Computed values

We ran GGA-PBEsol on PtZnCo₇ intermetallic [Imm2] and found that its net magnetic moment μ is 1.25 μB per atom.
When Pb₇S₂Se₂Te₃ [P1̄] is calculated with AM05, the harmonic mean of the directional hole effective masses is 0.122 m_e.
When Ag₅Al intermetallic [Pmmn] is calculated with AM05 (remark: doubtful), the DOS near EF (about ±0.4 eV) is 0.312 states/eV per atom.
When a neutral Mo-on-Ti antisite defect in TiMoSi (titanium molybdenum silicide) [Pnma] (24-atom simulation cell, with respect to the elemental phases) is calculated with GGA-PBEsol, the E_f is 1.27 eV.
We ran r²SCAN+rVV10 on NbMoS2Se2 [Pm] and found that its DOS near EF (about ±0.4 eV) is 0.347 states/eV per atom.
When the (110) surface of Ti₃Pt₅ intermetallic [P4/mmm] (11.7 Å thick) is calculated with HSE06, the calculated band gap is 0.00 eV.
We ran GAM on In3S4 [I41/amd] and found that its DOS near EF (about ±0.4 eV) is 0.353 states/eV per atom.
When the (100) surface of hafnium monosulfide (HfS) [I4₁md] (11.8 Å thick) is calculated with HSE06 (remark: doubtful: it includes the strain energy of another functional's geometry), the γ_surf is 1.75 J/m².
When a Sb substitutional on S in 1T-titanium disulphide [P3̄m1] (1 of 18 replaced) is calculated with r²SCAN+D3(BJ), the ΔE_sub is 2.50 eV.
We ran r²SCAN on Ag2TeSe4 [Pbam] and found that its a-axis lattice constant is 6.037 Å, its length of lattice vector b is 14.62 Å and its unit-cell edge length c is 3.978 Å.
We ran GGA-PBEsol on Mg₃Y₃PtAgAl [P6̄] and found that its DOS near EF (about ±0.4 eV) is 0.693 states/eV per atom.
When a neutral Ag-on-As antisite defect in CaAgAsO₄ [I4̄] (28-atom simulation cell) is calculated with r²SCAN, the average displacement of first-nearest-neighbor atoms away from the defect site is 0.012 Å and the largest displacement of a host atom is 0.992 Å.
When MgSnGeO₃ [Cm] is calculated with GGA-PBEsol, the enthalpy of formation is -1.60 eV/atom.
We ran GGA-PBEsol on Ag₄Ga₃ intermetallic [Cm] and found that its DOS near EF (about ±0.4 eV) is 0.291 states/eV per atom.
When the (010) surface of CdHg₂S₃ (cadmium mercury sulfide) [Cc] (12.4 Å thick) is calculated with r²SCAN, the ionization potential is 5.87 eV.
We ran GGA-PBEsol on a Cu substitutional on Ni in Rb₂CdNiF₆ (rubidium cadmium nickel fluoride) [Fm3̄m] (1 of 4 replaced) (remark: not the ground state; doubtful) and found that its total spin magnetic moment of the cell is 5 μ_B and its largest atomic spin magnetic moment is 1.637 μ_B.
When a neutral Cr-on-Tl antisite defect in Tl₂Cr₂PbO₈ (thallium chromium lead oxide) [R3̄m] (26-atom simulation cell, with respect to the elemental phases) is calculated with GGA-PBEsol, the E_f is 1.30 eV.
We ran GGA-PBEsol on the (010) surface of Mn₂HfWO₈ (manganese hafnium tungsten oxide) [Cmmm] (10.5 Å thick) (remark: not the ground state) and found that its ionization potential is 5.67 eV.
We ran GGA-PBEsol on Y₆Al₂N (yttrium aluminum nitride) [Fm3̄m] and found that its enthalpy of formation is -0.62 eV/atom.
We ran GGA-PBEsol on Li₂YO₆I [R3̄] and found that its enthalpy of formation is -1.86 eV/atom.
We ran r²SCAN on a Pd substitutional on Pt in YPtCuGa₂ intermetallic [P4/nmm] (1 of 6 replaced) and found that its DOS near EF (about ±0.4 eV) is 0.463 states/eV per atom.
When VMo [Pm-3m] is calculated with PET-MAD-S 1.6 (machine-learned potential), the V/N is 14.5 Å³ per atom.
We ran SevenNet-0 (machine-learned potential) on LaAuZn2Si [Imm2] and found that its compression modulus is 87 GPa.
When Sc2ZrO [P63/mmc] is calculated with GGA-PBEsol, the calculated band gap is 0.00 eV.